Task: estimate the DFT-PBEsol result for CsRbCaBr4 (space group I4mm).
Answer: conduction-band effective mass 0.36 m_e

Q: What does revTPSS give for PbMgSnSe3 (space group Imm2)?
A: The conduction-band effective mass is 0.19 m_e.

Q: What does DFT-HSE06 give for AgCdHgGaTe4 (space group I-4, No. 82)?
A: The conduction-band effective mass is 0.07 m_e.

Task: estimate the DFT-PBEsol result for Li4HgN2 (space group R-3m, No. 166).
Answer: conduction-band effective mass 0.48 m_e

Task: estimate the PBEsol+D3(BJ) result for MgSnSeO6 (space group P312).
Answer: conduction-band effective mass 0.28 m_e

Task: estimate the DFT-r2SCAN result for Ba2AuAlO4 (space group P4/mmm, No. 123) (remark: doubtful).
Answer: conduction-band effective mass 1.00 m_e

Task: estimate the DFT-r2SCAN result for B7P4Sb3 (space group R3m, No. 160) (remark: doubtful: the gap is so narrow that the bands may be inverted).
Answer: conduction-band effective mass 0.36 m_e

Q: What does r2SCAN+D4 give for Cs2SrI3Cl (space group Immm)?
A: The conduction-band effective mass is 0.36 m_e.

Q: What does r2SCAN+rVV10 give for AlGaV2O8 (space group Cm, No. 8) (remark: doubtful)?
A: The conduction-band effective mass is 2.20 m_e.

Task: estimate the DFT-HSE06 result for MoInOCl4 (space group C2, No. 5) (remark: doubtful).
Answer: conduction-band effective mass 3.11 m_e

Q: What does OFR2 give for Ca2Zn3SSe4 (space group R3m, No. 160)?
A: The conduction-band effective mass is 0.18 m_e.

Q: What does MS-B86bl give for Sc4MoWN8 (space group F222, No. 22)?
A: The conduction-band effective mass is 0.40 m_e.

Q: What does DFT (LDA) give for Rb2CdFCl3 (space group Immm, No. 71)?
A: The conduction-band effective mass is 0.45 m_e.

Q: What does r2SCAN+D3(BJ) give for TaTe2H (space group R3m)?
A: The conduction-band effective mass is 0.43 m_e.

Q: What does DFT-r2SCAN give for BaSrAsI (space group R3m, No. 160)?
A: The conduction-band effective mass is 0.45 m_e.

Task: estimate the DFT-PBEsol result for SnZn3Se3Te (space group P3m1, No. 156).
Answer: conduction-band effective mass 0.71 m_e

Q: What does DFT-PBEsol give for PbAl2ZrO6 (space group P-3m1, No. 164)?
A: The conduction-band effective mass is 1.41 m_e.

Q: What does DFT-PBEsol give for MgGa2SeSTe2 (space group P1, No. 1)?
A: The conduction-band effective mass is 0.20 m_e.

Q: What does DFT-PBEsol give for LiCdPO4 (space group I-4, No. 82)?
A: The conduction-band effective mass is 0.55 m_e.

Q: What does DFT (LDA) give for Li2TaBiO6 (space group R3, No. 146)?
A: The conduction-band effective mass is 0.74 m_e.

Task: estimate the r2SCAN-L result for silver metaphosphate (space group C2/m, No. 12).
Answer: conduction-band effective mass 0.43 m_e

Q: What does DFT-PBEsol give for MgPb3SeSTe2 (space group Pm)?
A: The conduction-band effective mass is 0.28 m_e.

Q: What does r2SCAN+SOC give for Cu2ZnGa2Se5 (space group Cm) (remark: doubtful: the gap is so narrow that the bands may be inverted)?
A: The conduction-band effective mass is 0.07 m_e.

Task: estimate the DFT-r2SCAN result for ZnScGaS3Te (space group P1, No. 1).
Answer: conduction-band effective mass 1.12 m_e